DFT results

With r2SCAN, we obtain for HfTi6Bi [Amm2] an average atomic basin volume of hafnium from Bader analysis of 23.1 Å3, an average atomic basin volume of titanium from Bader analysis of 16.3 Å3 and an average atomic basin volume of bismuth from Bader analysis of 30.8 Å3. Calculations on Ca3P3N7 [P2/c] with r2SCAN yield an average atomic basin volume of calcium from Bader analysis of 12.7 Å3, an average atomic basin volume of phosphorus from Bader analysis of 3.3 Å3 and an average atomic basin volume of nitrogen from Bader analysis of 16.1 Å3. With r2SCAN, we obtain for Zr6PtSi2 [P-62m] an average atomic basin volume of zirconium from Bader analysis of 17.0 Å3, an average atomic basin volume of platinum from Bader analysis of 27.4 Å3 and an average atomic basin volume of silicon from Bader analysis of 25.7 Å3. Calculations on NbNiSi [Pnma] with r2SCAN yield an average atomic basin volume of niobium from Bader analysis of 13.7 Å3, an average atomic basin volume of nickel from Bader analysis of 12.5 Å3 and an average atomic basin volume of silicon from Bader analysis of 14.0 Å3. Calculations on Rb2CeCl8 [C2/m] with r²SCAN+rVV10 yield an average atomic basin volume of rubidium from Bader analysis of 29.1 Å3, an average atomic basin volume of cerium from Bader analysis of 17.7 Å3 and an average atomic basin volume of chlorine from Bader analysis of 33.7 Å3. With r2SCAN, we obtain for ordered BaAu2In0.5Al1.5 [P-4m2] an average atomic basin volume of barium from Bader analysis of 25.5 Å3, an average atomic basin volume of gold from Bader analysis of 31.8 Å3, an average atomic basin volume of indium from Bader analysis of 21.6 Å3 and an average atomic basin volume of aluminum from Bader analysis of 11.9 Å3. Calculations on Ta5V [Cmcm] with r2SCAN yield an average atomic basin volume of tantalum from Bader analysis of 18.6 Å3 and an average atomic basin volume of vanadium from Bader analysis of 12.6 Å3. With r2SCAN, we obtain for Sr2GaSn6 [Amm2] an average atomic basin volume of strontium from Bader analysis of 20.9 Å3, an average atomic basin volume of gallium from Bader analysis of 21.6 Å3 and an average atomic basin volume of tin from Bader analysis of 34.0 Å3. Calculations on C14H15N5S [P-1] with r²SCAN+rVV10 yield an average atomic basin volume of carbon from Bader analysis of 9.3 Å3, an average atomic basin volume of hydrogen from Bader analysis of 6.6 Å3, an average atomic basin volume of nitrogen from Bader analysis of 13.5 Å3 and an average atomic basin volume of sulfur from Bader analysis of 26.1 Å3. With r2SCAN, we obtain for Zr3Cu2Zn [Fd-3m] an average atomic basin volume of zirconium from Bader analysis of 18.7 Å3, an average atomic basin volume of copper from Bader analysis of 16.2 Å3 and an average atomic basin volume of zinc from Bader analysis of 15.1 Å3. With r2SCAN, we obtain for Ce2IrIn8 [P4/mmm] an average atomic basin volume of cerium from Bader analysis of 22.4 Å3, an average atomic basin volume of iridium from Bader analysis of 25.0 Å3 and an average atomic basin volume of indium from Bader analysis of 25.0 Å3. Calculations on YMg7Ag5 [Imm2] with r2SCAN yield an average atomic basin volume of yttrium from Bader analysis of 20.1 Å3, an average atomic basin volume of magnesium from Bader analysis of 9.7 Å3 and an average atomic basin volume of silver from Bader analysis of 34.7 Å3. With r2SCAN, we obtain for LaMnFeSi2 [I-4m2] an average atomic basin volume of lanthanum from Bader analysis of 20.7 Å3, an average atomic basin volume of manganese from Bader analysis of 13.5 Å3, an average atomic basin volume of iron from Bader analysis of 14.4 Å3 and an average atomic basin volume of silicon from Bader analysis of 19.9 Å3. Calculations on ZnMnTiS4 [Imma] with r2SCAN yield an average atomic basin volume of zinc from Bader analysis of 13.4 Å3, an average atomic basin volume of manganese from Bader analysis of 10.6 Å3, an average atomic basin volume of titanium from Bader analysis of 9.1 Å3 and an average atomic basin volume of sulfur from Bader analysis of 24.8 Å3. With r2SCAN, we obtain for PtSbP [P213] an average atomic basin volume of platinum from Bader analysis of 20.0 Å3, an average atomic basin volume of antimony from Bader analysis of 20.1 Å3 and an average atomic basin volume of phosphorus from Bader analysis of 17.2 Å3. With r²SCAN+rVV10, we obtain for Tl4AtBr3 [Cmmm] an average atomic basin volume of thallium from Bader analysis of 33.3 Å3, an average atomic basin volume of astatine from Bader analysis of 51.6 Å3 and an average atomic basin volume of bromine from Bader analysis of 39.6 Å3. With r2SCAN, we obtain for Al5Si [P-62m] an average atomic basin volume of aluminum from Bader analysis of 14.2 Å3 and an average atomic basin volume of silicon from Bader analysis of 22.5 Å3. With r2SCAN, we obtain for Hf6SiBi2 [P-62m] an average atomic basin volume of hafnium from Bader analysis of 18.1 Å3, an average atomic basin volume of silicon from Bader analysis of 22.6 Å3 and an average atomic basin volume of bismuth from Bader analysis of 31.7 Å3. With r2SCAN, we obtain for Mg3PdPt2In3 [P-62m] an average atomic basin volume of magnesium from Bader analysis of 6.2 Å3, an average atomic basin volume of palladium from Bader analysis of 23.4 Å3, an average atomic basin volume of platinum from Bader analysis of 30.7 Å3 and an average atomic basin volume of indium from Bader analysis of 21.6 Å3. Calculations on SrReN3 [C2/c] with r2SCAN yield an average atomic basin volume of strontium from Bader analysis of 17.5 Å3, an average atomic basin volume of rhenium from Bader analysis of 13.4 Å3 and an average atomic basin volume of nitrogen from Bader analysis of 17.9 Å3. Calculations on Sr5Ca [Amm2] with r2SCAN yield an average atomic basin volume of strontium from Bader analysis of 45.1 Å3 and an average atomic basin volume of calcium from Bader analysis of 65.8 Å3. With r²SCAN+rVV10, we obtain for Ca2PdAl [R3m] an average atomic basin volume of calcium from Bader analysis of 25.6 Å3, an average atomic basin volume of palladium from Bader analysis of 43.6 Å3 and an average atomic basin volume of aluminum from Bader analysis of 22.3 Å3. With r2SCAN, we obtain for Ba2P2O7 [Amm2] an average atomic basin volume of barium from Bader analysis of 25.1 Å3, an average atomic basin volume of phosphorus from Bader analysis of 2.9 Å3 and an average atomic basin volume of oxygen from Bader analysis of 16.9 Å3. Calculations on MnNi6As [P4/mmm] with r2SCAN yield an average atomic basin volume of manganese from Bader analysis of 10.0 Å3, an average atomic basin volume of nickel from Bader analysis of 10.9 Å3 and an average atomic basin volume of arsenic from Bader analysis of 14.1 Å3.